r2SCAN-D4/SMD//B3LYP-D4 predicts that the reaction of the silicon oxynitride model cluster Si(NH2)3-OSiH3 with H3PO4 and H3O⁺ in water to break the Si–O bond (reactants plus 3 explicit H2O, preformed etchant complex conc. 1 M, associative mechanism) (remark: this method missed its lab check) has a Gibbs energy of the reactant complex relative to the separated reactants (25 °C) of -32.2 kJ/mol, a Gibbs energy of the first transition state relative to the separated reactants (Si-O forms, 25 °C) of -9.6 kJ/mol, a Gibbs energy of the first intermediate relative to the separated reactants (adduct, 25 °C) of -103.5 kJ/mol, a Gibbs energy of the second transition state relative to the separated reactants (2 H transfers, 25 °C) of -86.4 kJ/mol, a Gibbs energy of the second intermediate relative to the separated reactants (adduct, 25 °C) of -89.6 kJ/mol and a Gibbs energy of the third transition state relative to the separated reactants (Si-O forms and H transfer, 25 °C) of -72.9 kJ/mol.
r2SCAN predicts that interstitial H in amorphous In-Sb oxide (In:Sb = 5:1) (charge -1, as a hydroxyl whose O is bonded to In at 2.21 Å, In at 2.24 Å, In at 2.47 Å, with the next O 1.76 Å from H) (remark: a learned potential made the glass; this method's wavenumbers just missed their lab check) has a harmonic O-H stretch wavenumber of 3177 cm-1, a O-H bond length of 0.992 Å and a Bader charge of H of 0.61 e.
HSE06 on r2SCAN geometries predicts that an O atom (bonded to 4 Zn; 2.73 Å from the defect) at an O vacancy holding two H (charge +2; as one H on metal and a hydroxyl; the missing O was bonded to 4 Zn; nearest metals Zn at 1.8 Å, Zn at 1.9 Å, Zn at 2.1 Å, Zn at 2.4 Å and Zn at 3.4 Å) in amorphous Ga-Zn mixed oxide with a molar Ga-to-Zn ratio of 1:2 (remark: such values missed their lab check; a learned potential made the glass) has a quadrupole coupling C_Q of ¹⁷O of 3.69 MHz.
r2SCAN+rVV10 predicts that the reaction Si-H + H2 → Si-H + H2 of one molecule with one Si-H bond in Si52N56H16 model of Si-rich a-SiN:H with 13% hydrogen content (at one 1.46 Å bond picked as typical, with the attacked Si bonded to 1 H, 2 N and 1 Si, and the leaving H to 1 Si, before the molecule comes) (remark: the glass is a bond-switching model) has a Bader charge of the attacked Si of 2.29 e and a Bader charge of the leaving H of -0.67 e.
RPBE-D3(0) on r2SCAN+rVV10 geometries predicts that one Si atom on a suspended, one-atom-thick h-BN sheet with a divacancy (remark: r2SCAN+rVV10 missed the one such barrier measured; a trap on the path costs more to leave; only between two bound sites, not for getting free; leaving the opening costs more; partly strain, at r2SCAN+rVV10's lattice constant) has a barrier to pass through the sheet from where it lands of 0.31 eV.
r2SCAN ΔSCF gives a Ga atom (neighbours O at 1.89, 1.90, 1.92 and 1.92 Å; H at 1.74 Å; nearest metal In at 2.97 Å; 1.74 Å from the defect) at interstitial H (charge -1; as H on metal; nearest metals Ga at 1.7 Å, In at 1.9 Å, Ga at 2.9 Å, Ga at 3.0 Å and In at 3.5 Å) in amorphous In-Ga mixed oxide with a molar In-to-Ga ratio of 1:1 (remark: not checked against measurements; a learned potential made the glass; usually not the lowest form at this charge; without the cell's charged background, about 0.2 eV higher per unit of positive charge) a core-level Ga 2p binding-energy shift (relative to its element's mean in the defect-free film) of -0.65 eV.
PBE0-D3(BJ)//ωB97X-D3(BJ) predicts that the reaction of Si(CH3)(OCH3)3 with CH3OH to form Si(OCH3)4 and CH4 in the gas phase has a reaction enthalpy at 298 K of -109.2 kJ/mol.
r2SCAN+rVV10 predicts that one H2O molecule in Si2N2O (amorphous) (at one cell's bottleneck, in a ring of 6 Si, 4 N and 2 O atoms, centred 1.89 Å from the nearest atom of the undisturbed glass, closest contact H to O 1.29 Å, at the transition state) (remark: a learned potential made the glass; for the intact gas, which may also react with the glass) has a Bader charge of the molecule of -0.16 e, a longest bond length in the molecule of 1.030 Å, a largest displacement of an atom of the glass of 0.48 Å and a strain energy of the glass of 2.59 eV.
binary-encounter-Bethe (BEB) theory on G0W0 levels//ωB97X-D3(BJ) gives gaseous SiH(NH2)3 (name: triaminosilane) (remark: not checked against measurements) a total electron-impact ionization cross section at 10 eV of 0.0664 Å², a total electron-impact ionization cross section at 12 eV of 0.695 Å², a total electron-impact ionization cross section at 15 eV of 1.98 Å², a total electron-impact ionization cross section at 20 eV of 4.53 Å², a total electron-impact ionization cross section at 30 eV of 8.29 Å² and a total electron-impact ionization cross section at 50 eV of 11.4 Å².
LDA gives Zn0.67Mg0.33O with 4.17% cation-site Sn doping compensated by 4.17% cation-site vacancies in the layered-hexagonal (h-BN-type) phase, layers held planar (zero stress, one Zn28Mg16Sn2O48 special quasirandom structure (SQS)) (remark: the same calculation in HSE06 missed its lab check) a calculated band gap (counting any defect levels) of 1.4 eV.
r2SCAN ΔSCF on r2SCAN+rVV10 geometries gives an O atom (in C6H13O3V; bonded to C and V) of the adsorbed product of the step O-VO(OiPr)2* + H → O-VO(OiPr)(OCMe2)* + H2 (earlier: VO(OiPr)3 binds at O-H and loses OiPr as iPrOH) on α-cristobalite SiO2(101) with 4.9 Q³ silanols/nm² (at a coverage of 0.61/nm²) (remark: not checked against measurements; the product may have lower forms) an initial-state part of the O 1s shift (relative to O bonded to C and V in gaseous VO(OiPr)3) of 1.56 eV.
rev-vdW-DF2 predicts that the reaction Pt(CH3)2(CO)2* → Pt(CH2)(CH3)(CO)2* + H* on Si-terminated PtSi(011) (axes b < a < c) precovered with 2.5 H per nm² (supercell area of 1.58 nm²) (remark: this method missed its lab check on clean surfaces' barriers; it may split as it lands) has an activation barrier from the adsorbed reactant of 1.34 eV.
HSE06 on r2SCAN geometries predicts that a Ga atom (bonded to 4 O; 3.66 Å from the defect) at interstitial H (charge +1; as a hydroxyl; nearest metals Zn at 2.3 Å, Ga at 2.3 Å, Zn at 2.4 Å, Ga at 2.6 Å and Ga at 2.6 Å) in amorphous Ga-Zn mixed oxide with a molar Ga-to-Zn ratio of 1:1 (remark: such values missed their lab check; a learned potential made the glass) has a quadrupole coupling C_Q of ⁷¹Ga of -9.2 MHz.
r2SCAN gives an O vacancy with added 2 H near the interface of SiO2 on the polar faces of 4H-SiC (a-SiO2, 0.7 Å from interface 2 with the C-terminated (000-1) face of 4H-SiC) (remark: one site in one model; this method missed its lab check) a Si-H bond length (charge state 0) of 1.454 Å, a harmonic Si-H stretch wavenumber (charge state 0) of 2376 cm-1, an anharmonic Si-H stretch wavenumber (charge state 0) of 2311 cm-1, a harmonic Si-D stretch wavenumber (charge state 0) of 1710 cm-1 and an anharmonic Si-D stretch wavenumber (charge state 0) of 1676 cm-1.
r2SCAN with a full core hole predicts that an O atom (neighbours Ga at 1.81 Å (which has 4 O), In at 2.11 Å (5 O), In at 2.16 Å (6 O)) in a-In–Ga–Zn–O with cation ratio In:Ga:Zn = 3:2:1 (quenched sample no. 3, free of defects, convolved with a 1 eV broadening function, energies calibrated on the observed peak of ZnO) (remark: not checked against measurements; a learned potential made the glass) has a peak cross-section of the O K-edge absorption (1st of 4 peaks) of 1.01 Mb, a peak cross-section of the O K-edge absorption (2nd of 4 peaks) of 0.91 Mb, a peak cross-section of the O K-edge absorption (3rd of 4 peaks) of 0.81 Mb and a peak cross-section of the O K-edge absorption (4th of 4 peaks) of 0.34 Mb.
HSE06 on r2SCAN geometries gives an In atom (bonded to 4 O; 3.73 Å from the defect) at an O vacancy with one H 4.2 Å away (charge -1; as H on metal; the missing O was bonded to 2 In and 1 Zn; the metals nearest to the vacant site are In at 1.6 Å, In at 1.8 Å, Zn at 2.2 Å, Zn at 2.6 Å and In at 3.4 Å) in low-density a-InGaZnO4 (ρ = 5.24 g/cm³) (remark: such values missed their lab check, which had only other elements; a learned potential made the glass; metals trap two of the electrons, and in HSE06 such forms are almost never as stable as charge +1) a quadrupole coupling C_Q of ¹¹⁵In of 282 MHz.
r2SCAN gives non-polar orthorhombic (Pbcn) Hf0.5Zr0.5O2 with Se on 3.12% of the anion sites (zero stress, one Hf16Zr16O62Se2 special quasirandom structure (SQS)) (remark: not checked against measurements) a calculated band gap (counting any defect levels) of 2.9 eV.
rev-vdW-DF2 predicts that O diffusion along the coincidence interface of Ru(0001) with two sheets of graphene (commensurate 13:16 surface cells, θ = 13.9°, ε(graphene) = -1%, -1%) (remark: the same calculation in r2SCAN missed its lab check; an idealized interface) has a segregation energy from its most stable site in bulk Ru (negative if bound) of -2.80 eV.
harmonic transition-state theory on r2SCAN+rVV10//rev-vdW-DF2 gives the reaction Ru(C6H6)(chd)* → Ru(C6H6)* + chd* on Ru(10-15) precovered with 11.8 H per nm² (1.69 nm² cell, chd: 1,3-cyclohexadiene) (remark: the same calculation in rev-vdW-DF2 missed its lab check on clean surfaces' barriers; DFT didn't follow the whole path; may be too fast, as any rise to the separated fragments isn't counted) a log10 of the reaction probability per collision from the gas (300 °C, if the layer doesn't block it) of 0.0.
ωB97M-V/SMD//B3LYP-D4 gives HF + Sn(OH)3(OSiF3) → SiF4 + Sn(OH)4 (in water) (purely implicit solvation in pure water, undissociated molecules at 1 M) (remark: checked against only a few measurements; the continuum hydrates HF too weakly) a Gibbs energy of reaction at 25 °C of -10.5 kJ/mol and an electronic energy of reaction of 2.0 kJ/mol.
HSE06 gives the Na_Zn-S_O complex in zincite (ZnO) (charge 0, spin 1/2, about C3v symmetry, nucleus: S with 3 Zn at 2.28 Å and 1 Na at 2.60 Å, part of the defect and with the most spin) (remark: this charge is never the stable one; the isotropic part lacks core polarization) a principal ³³S hyperfine value (smallest in size) of -52.9 MHz, a principal ³³S hyperfine value (middle in size) of -52.9 MHz and a principal ³³S hyperfine value (largest in size) of 144 MHz.
RPBE on r2SCAN geometries predicts that vacancy-mediated Ge diffusion in Nb4N3 (space group #139) (substitutional on the Nb site, paired with a Nb vacancy, chemical potentials limited by the elemental phases or spontaneous vacancy formation, competing compounds neglected) (remark: the same calculation in r2SCAN missed its lab check; diffusion in real samples may be far faster) has an activation energy of diffusion with equilibrium vacancies (Nb-rich) of 4.31 eV and an activation energy of diffusion with equilibrium vacancies (N-rich) of 2.94 eV.
PBE0-D4//rev-vdW-DF2 gives the sublimation 1/2 Ga2(C7H16NO2)2(Me)4(s) → GaC9H22NO2(g) (C7H16NO2 has SMILES COCCNCC(C)(C)[O-]) (hypothetical molecular crystal isostructural with its aluminum counterpart, space group P-1, 2 formula units per primitive cell) (remark: the same calculation in rev-vdW-DF2 missed its lab check on differences between like compounds) a static sublimation energy (no vibrations) of 112.0 kJ/mol and a sublimation enthalpy at 298 K (estimated as the static energy minus 2RT) of 107.0 kJ/mol.
transition-state theory on PBEsol gives a single Pt adatom at an A step (with a square microfacet) of Ti(0001) (remark: the same calculation in r2SCAN+rVV10 missed its lab check on barriers) a rate per path of hopping along the step's foot (25 °C) of 3.2e+06 s⁻¹, a rate per path of hopping along the step's foot (100 °C) of 4.7e+07 s⁻¹, a rate per path of hopping along the step's foot (250 °C) of 1e+09 s⁻¹ and a rate per path of hopping along the step's foot (400 °C) of 5.6e+09 s⁻¹.
harmonic transition-state theory on optB88-vdW//rev-vdW-DF2 predicts that NH3* decomposition to NH2* and H* on the (110) face of molybdenum carrying 1.7 acetylacetonate groups per square nanometer (1.75 nm² cell, acac: acetylacetonate) (remark: the same calculation in rev-vdW-DF2 missed its lab check on clean surfaces' barriers; the search may have missed a lower arrangement of the layer) has a log10 of the forward rate constant in s⁻¹ (200 °C) of 5.5, a log10 of the forward rate constant in s⁻¹ (300 °C) of 6.7, a log10 of the forward rate constant in s⁻¹ (400 °C) of 7.6 and a log10 of the backward rate constant in s⁻¹ (300 °C, per site at unit coverages) of -3.1.
r2SCAN+rVV10 predicts that the reaction Y-O + H2 → Y-H + H-O of one molecule with one Y-O bond in Y2O3 (amorphous) (a 2.28-Å bond chosen so that the product is low in energy, with 6 O on the attacked Y and 4 Y on the leaving O at 89°, 100° and 134° to the bond) (remark: barely checked against measurements; a learned potential made the glass; other bonds change too; probably about 0.2 eV too low, to judge by coupled cluster on molecules; the search is unsure in glasses with a metal; the attacked bond doesn't fully break) has a transition-state energy (relative to the free gas and the empty glass) of 0.56 eV and an activation barrier (from the molecule's lowest state beside the bond) of 0.32 eV.
r2SCAN predicts that an H atom (neighbours Ga at 1.65 Å (which has 4 O), Zn at 1.69 Å (3 O); nearest O at 2.63 and 2.64 Å) at an O vacancy holding one H (charge +1; as H on metal; the missing O was bonded to 2 Ga and 1 Zn; nearest metals Zn at 1.7 Å, Ga at 1.8 Å, Ga at 3.1 Å, Ga at 3.3 Å and Ga at 3.3 Å) in amorphous Ga-Zn mixed oxide with a molar Ga-to-Zn ratio of 2:1 (remark: such values missed their lab check, which had only other elements; a learned potential made the glass) has a quadrupole coupling C_Q of ²H of 0.083 MHz and a field-gradient asymmetry η of 0.26.
PBEsol on HSE06 geometries predicts that Ba on Hf's site next to a vacancy of O in monoclinic HfO2 (space group P21/c) (charge +1, spin 1/2, on the O site with 3 Hf at a mean 2.08 Å, about C1 symmetry, nucleus: Ba with 8 O at 2.40 to 3.35 Å, part of the defect, 2.42 Å from the atom with the most spin) (remark: this charge is never the stable one; the isotropic part lacks core polarization) has an isotropic ¹³⁷Ba hyperfine coupling a of 69.0 MHz and an axial ¹³⁷Ba hyperfine coupling b (A∥ = a + 2b) of 44.6 MHz.
r2SCAN gives antipolar orthorhombic (Pbca) ZrO2 with Ti on 12.5% of the cation sites (clamped to the polar phase's (111) plane at +2% biaxial strain, in its own lowest orientation, one quasi-random Zr28Ti4O64 cell) (remark: not checked against measurements; the polar phase is strongly distorted) an energy relative to the polar Pca21 film of 38.1 meV per formula unit.
LAK + Landauer transport predicts that Si at the Σ11(113)[1-10] STGB in bcc W (substitutional at W site, 1.0 solute atoms/nm²) (remark: the same calculation in r2SCAN missed its lab check on pure metals' clean boundaries; may not be converged) has a specific resistance added to the clean boundary's of 0.020 fΩ m², a specific resistance of 1.49 fΩ m², a mean electron reflection probability of 52.9 % and a Landauer conductance per area of 0.3543 ×10¹⁵ S/m².
r2SCAN ΔSCF gives an In atom (with a share of the trapped electrons; neighbours O at 2.16, 2.18, 2.25, 2.44 and 2.52 Å; nearest metal In at 3.24 Å; 2.05 Å from the defect) at an O vacancy (charge 0; the missing O was bonded to 4 In; nearest metals In at 1.8 Å, In at 2.0 Å, In at 2.4 Å, In at 2.6 Å and In at 3.3 Å) in amorphous In-Ga mixed oxide with a molar In-to-Ga ratio of 3:1 (remark: not checked against measurements; a learned potential made the glass; it may ionize in a larger cell) a core-level In 3d binding-energy shift (relative to its element's mean in the defect-free film) of -0.06 eV.
ωB97M-V/SMD//B3LYP-D4 gives the aqueous cleavage of the Si-O bond of SiF3-OSi(OH)3 (a cluster model of SiO2) by HF2⁻ (no further explicit waters, etchant at 1 mol/L, associative path) (remark: this method missed its lab check; with so few waters the barrier may be far off) a gas-phase electronic part of the Gibbs energy barrier at 25 °C of 68.4 kJ/mol, a continuum solvation part of the Gibbs energy barrier at 25 °C of -9.4 kJ/mol, a zero-point part of the Gibbs energy barrier at 25 °C of -8.7 kJ/mol, a thermal enthalpy part of the Gibbs energy barrier at 25 °C of -2.6 kJ/mol and an entropic (-TΔS) part of the Gibbs energy barrier at 25 °C of 7.7 kJ/mol.